DyNiCuSi2 (P4/nmm) by phonons alone in r²SCAN, at 300 K → mean free path of electrons at 300 K in r2SCAN 12.4 nm
SiSe2 (I-42d), temperature: 300 by HSE06 → lattice thermal conductivity in its best direction at 300 K by the Boltzmann equation in HSE06 7.37 W/(m K), mean lattice thermal conductivity with one isotope of each element at 300 K by the Boltzmann equation in HSE06 7.08 W/(m K), share of the heat-carrying phonons' scattering that is by four-phonon collisions at 300 K by the Boltzmann equation in HSE06 13.5 %, free path beyond which half of the heat is carried at 300 K by the Boltzmann equation in HSE06 38.6 nm, lattice thermal conductivity along a at 300 K by the Boltzmann equation in HSE06 6.47 W/(m K), lattice thermal conductivity along b at 300 K by the Boltzmann equation in HSE06 6.47 W/(m K)
Y3Mg4In7Sn4N18 (P3) by r²SCAN → formation energy -0.5 eV/atom
Li2YZr2N4 (R-3m) by GGA-PBEsol → shear modulus 134 GPa, Young's modulus 317 GPa
Tl4SnTe2Se (I4/mcm) by r²SCAN+rVV10 → net magnetic moment 0.0 μB/atom
Ba7Hf(BO3)6 (R-3), temperature: 300 by Boltzmann equation in r²SCAN → mean lattice thermal conductivity in r2SCAN at 300 K 1.11 W/(m K), lattice thermal conductivity in its worst direction at 300 K by the Boltzmann equation in r2SCAN 1.05 W/(m K), ratio of the best direction's lattice thermal conductivity to the worst's at 300 K by the Boltzmann equation in r2SCAN 1.17, mean width of the phonons, as a share of their frequency, at 300 K by the Boltzmann equation in r2SCAN 3.47 %, share of the lattice thermal conductivity that is tunnelling between modes at 300 K by the Boltzmann equation in r2SCAN 28.62 %
BaPd2Ge2 (I4/mmm) by r²SCAN → volume 22 Å³/atom
Zr6TaSbO17 (Ima2), temperature: 300, mass of: Sb, mass: 180.9 by Boltzmann equation in r²SCAN, with Sb's mass set to 180.9 → mean width of the phonons, as a share of their frequency, at 300 K by the Boltzmann equation in r2SCAN, with one element's mass changed 1.56 %, share of the lattice thermal conductivity that is tunnelling between modes at 300 K by the Boltzmann equation in r2SCAN, with one element's mass changed 14.25 %, share of the heat-carrying phonons' scattering that is by four-phonon collisions at 300 K by the Boltzmann equation in r2SCAN, with one element's mass changed 4.6 %, free path beyond which half of the heat is carried at 300 K by the Boltzmann equation in r2SCAN, with one element's mass changed 24.5 nm